DFT results

A neutral Bi atom on Ge's site in clean germanium (001) 2×1 surface under an equibiaxial in-plane strain of −3.0% (in-plane supercell area 1.20 nm²) was studied in r²SCAN+rVV10, where its average Bi–host bond length for Bi in the second atomic layer equals 2.74 Å, its mean nearest-neighbour Bi–host distance in the third atomic layer, between dimer rows equals 2.69 Å, its d̄(Bi–host), fourth layer, inter-row site equals 2.69 Å, its mean Bi–host bond length at a layer-4 site under a dimer row equals 2.67 Å, its average Bi–host bond length for Bi in the sixth atomic layer equals 2.67 Å and its d̄(Bi–host), ninth layer equals 2.66 Å.